When NbNi2Si2 in I4/mmm is calculated with GGA-PBEsol, the elastic constant C33 is 333.1 GPa, the elastic constant C44 is 91.04 GPa, the Poisson's ratio (Hill average) is 0.317, the longitudinal speed of sound in a polycrystal is 6.824 km/s, the transverse speed of sound in a polycrystal is 3.532 km/s and the elastic Debye temperature is 505.1 K.
When Ga1 La1 N1 Y2 in P4/mmm is calculated with GGA-PBEsol, the elastic constant C33 is 182.8 GPa, the elastic constant C44 is 42.67 GPa, the Drude plasma energy (mean over directions) is 3.249 eV, the Drude plasma energy (in the basal plane) is 3.205 eV, the Drude plasma energy (along c) is 3.335 eV and the resistivity times mean free path, ρλ (mean over directions) is 22.07 10⁻¹⁶ Ω m².
We ran GGA-PBEsol on As1 Pt5 Zr1 in P4/mmm and found that its elastic constant C33 is 263.3 GPa, its elastic constant C44 is 47.96 GPa, its Poisson's ratio (Hill average) is 0.382, its longitudinal speed of sound in a polycrystal is 4.155 km/s, its transverse speed of sound in a polycrystal is 1.816 km/s and its elastic Debye temperature is 240.5 K.
We ran HSEsol on Cr2Mn3Al in P4/mmm and found that its elastic constant C33 is 505.9 GPa, its elastic constant C44 is 167.2 GPa, its Poisson's ratio (Hill average) is 0.229, its longitudinal speed of sound in a polycrystal is 8.315 km/s, its transverse speed of sound in a polycrystal is 4.928 km/s and its elastic Debye temperature is 735.1 K.